Computed values

When trigonal AlGeTe₃ (space group #162) is calculated with r2SCAN+rVV10 (remark: without LO-TO splitting), the top zone-centre optical mode is 293 cm^-1.